Calculated properties

We ran r²SCAN on YZrFe2Ge2C (Cm) and found that its elastic constant (C44) is 114 GPa, its elastic constant (C55) is 72.6 GPa, its elastic constant (C66) is 78.0 GPa, its elastic constant (C15) is 16.0 GPa, its elastic constant (C25) is 0.3 GPa and its elastic constant (C35) is -10.2 GPa.
We ran r²SCAN on Zr2AlSn3 (Amm2) and found that its plasma frequency is 3.20 eV, its rms Fermi velocity is 5.28 ×10⁵ m/s, its resistivity times mean free path is 28.2 ×10⁻¹⁶ Ω m², its lowest plasma frequency is 2.50 eV, its highest plasma frequency is 4.13 eV and its resistivity times mean free path along best axis is 18.8 ×10⁻¹⁶ Ω m².
When ZrNiAuIn (F-43m) is calculated with r²SCAN, the colour CIELAB (L*) is 73, the colour CIELAB (a*) is -5, the colour CIELAB (b*) is -2 and the colour CIELAB (C*) is 5.
When Ni4IrPt4 (I4/mmm) is calculated with r²SCAN, the absorption of a small sphere in water (400 to 700 nm) is 12 μm²/μm³ and the absorption of a small sphere in water (700 to 1350 nm) is 2.8 μm²/μm³.
We ran r²SCAN on PdZn2 (C2/c) and found that its formation energy is -0.44 eV per atom.
We ran r²SCAN+rVV10 on Ba2CaTe3 (Fddd) and found that its electrons per atom (filled shells, Ba 5p) is 6.0, its band centre from the valence band top (filled shells, Ba 5p) is -12.64 eV, its electrons per atom (filled shells, Te 5s) is 1.9, its band centre from the valence band top (filled shells, Te 5s) is -9.52 eV, its electrons per atom (filled shells, Te 5p) is 5.4 and its band centre from the valence band top (filled shells, Te 5p) is -1.18 eV.
When MgAgGa4 (P2/m) is calculated with r²SCAN, the mean Bader basin volume (Mg) is 6.6 Å³, the mean Bader basin volume (Ag) is 18.7 Å³ and the mean Bader basin volume (Ga) is 20.4 Å³.
When AcNpN2I (P2_1/m) is calculated with r²SCAN+rVV10, the energy above hull is 3 meV/atom, the cohesive energy is 5.64 eV/atom, the density is 8.14 g/cm³ and the formation energy with spin-orbit coupling is -1.674 eV/atom.